r2SCAN+rVV10 gives the clean (10$\bar{1}$0) surface of GaN following HCl adsorption to a coverage of 1.0 molecules/nm² (surface area of 0.99 nm² per cell) a total number of ruptured back bonds in the cell of 0.0.
r2SCAN+rVV10 predicts that a free-standing Hf$_{0.5}$Zr$_{0.5}$O$_{2}$ slab (parent phase: polar orthorhombic Pca21, orientation: (100), cation layers: 8) ([001] polar axis, layer-by-layer Hf/Zr ordering, in-plane lattice vectors relaxed, as-cut reference areas, adsorbate-free, faces assigned by as-cut polarity) (remark: not checked against measurements; the film left that phase as it relaxed, and what it became depends on the search) has an average cation Bader charge in cation layer 1 (counted from the positive polar surface) of 2.61 e, an average cation Bader charge in cation layer 2 (counted from the positive polar surface) of 2.65 e, an average cation Bader charge in cation layer 3 (counted from the positive polar surface) of 2.66 e, an average cation Bader charge in cation layer 4 (counted from the positive polar surface) of 2.66 e, an average cation Bader charge in cation layer 5 (counted from the positive polar surface) of 2.66 e and an average cation Bader charge in cation layer 6 (counted from the positive polar surface) of 2.66 e.